DFT results

r2SCAN+D3(BJ) predicts that a 2D sheet of Hf2ZrSnS8 (hafnium zirconium tin sulfide) in Pm, no. 6 (2 layers) has a theoretical lowest direct bandgap of 1.734 eV.
HSE06 gives Y4Al2O (yttrium aluminum oxide) in I4/mmm, no. 139 (remark: doubtful: it includes the strain energy of another functional's geometry) an E_f of -1.1 eV per atom.
PBEsol gives Ni substituting for Zn in PtAu2Zn in P4mm (1 in 8) a density of states within about 0.4 eV of the Fermi energy of 0.366 states/eV per atom.
SevenNet-0 (machine-learned potential) predicts that AgSnSb (silver tin antimonide) in F-43m, no. 216 (remark: without LO-TO splitting) has a highest optical phonon frequency at Γ of 97 cm^-1.
HSE06 gives Hf2CrN3 (hafnium chromium nitride) in Immm, no. 71 a density of states within about 0.2 eV of the Fermi energy of 0.172 states/eV per atom, an electron spin polarization in an energy window around EF of -11.69 % and a highest spin magnetic moment among all atomic sites of 2.968 μ_B.
PET-OMat-S (machine-learned potential) gives a neutral Hf vacancy (site 1 of 2) in Hf2ZrN2 in R3m (35-atom cell, from the pure elements) a ΔEf of 2.4 eV.
PBEsol gives Cd2Hg2ZnSe5 (cadmium mercury zinc selenide) in I-4m2, no. 119 a second-order elastic constant C33 of 67.66 GPa, a second-order elastic constant C44 of 24.01 GPa and a polycrystalline Poisson's ratio ν (Hill average) of 0.361.
r²SCAN predicts that the (100) surface of Zn2HgS2Te in Imm2, no. 44 (4.0 Å film) has an ionisation energy of 5.9 eV.
HSE06 predicts that the (001) surface of ullmannite-type BiIrSe (6.3 Å film) has a theoretical Eg of 0.8 eV.
PBEsol+DMFT predicts that the point defect Hf_Sc in Sc-Ti-Mn compound ScTiMn4 in F-43m, no. 216 (1 in 4) has a largest local d moment surviving at long times in the paramagnet of 0.818 μ_B and a maximum short-time (τ = 0) d-shell moment of 2.210 μ_B.
N12 gives Al2In2Sc4ON7 in R3m, no. 160 (far pair) (remark: doubtful: it includes the strain energy of another functional's geometry) a binding energy Eb of the defect pair (negative for attraction) of 0.476 eV.
r2SCAN+SOC predicts that a neutral Ti vacancy in TiNb2Ru4Al in R-3m (32-atom cell, from the pure elements) (remark: doubtful: it includes the strain energy of another functional's geometry) has a ΔEf of 2.5 eV.
r²SCAN gives the (001) surface of χ-Fe5C2 (4.9 Å film) (remark: doubtful) a surface formation energy of 2.4 J m⁻².
HISS gives GaAlY4Ca2O2 in I4/mmm, no. 139 a cell volume per atom of 21 A^3/atom.
PBEsol predicts that a neutral Ca interstitial in CaY2Se4 in P2/m (28-atom cell) (remark: doubtful) has a total magnetization of the cell of 0.286 μ_B and a highest spin magnetic moment among all atomic sites of 0.019 μ_B.
optB86b-vdW predicts that the point defect Sb_Si in NbNi9Si2 (niobium nickel silicide) in P4/mmm, no. 123 (1 in 8) (remark: doubtful: it includes the strain energy of another functional's geometry) has a substitution energy of 1.5 eV.